Simulation summary

Formula, Symmetry, Theory, Volume [Å³/atom]
tungsten niobium sulfide (WNbS4), P-6m2, GFN1-xTB (tight binding), 16.8